Pd; PBEsol (remark: doubtful); structural energy difference ΔE relative to the hcp phase -42.13 meV/atom
Pt (Fm-3m); PET-OMAD-S (machine-learned potential); structural energy difference ΔE relative to the hcp phase -57.99 meV/atom
bcc Co; PET-OMat-S (machine-learned potential); structural energy difference ΔE relative to the hcp phase 102.3 meV/atom
Al (Im-3m); WC (remark: doubtful: it includes the strain energy of another functional's geometry); structural energy difference ΔE relative to the hcp phase 65.33 meV/atom
Ti (Fm-3m); MEAM (force field); structural energy difference ΔE relative to the hcp phase 48.24 meV/atom
Tl (Im-3m); WC (remark: doubtful: it includes the strain energy of another functional's geometry); structural energy difference ΔE relative to the hcp phase 4.94 meV/atom
Cu; PET-MAD-S 1.6 (machine-learned potential); structural energy difference ΔE relative to the hcp phase -10.66 meV/atom
Ru (Im-3m); GFN1-xTB (tight binding); structural energy difference ΔE relative to the hcp phase 561.0 meV/atom